Simulation summary

According to RPBE, MoHfN<sub>2</sub> [P4/mmm] (remark: doubtful: it includes the strain energy of another functional's geometry) has a formation energy of -0.9 eV/atom.
According to DFT-PBEsol, CrGaP [P-62m] has a crystallographic density D<sub>x</sub> of 6.621 g cm⁻³, a mean NN distance of 2.399 Å, an a of 6.350 Å, a c of 3.290 Å and a mean Ga-site bond distance (CN = 11) of 2.651 Å.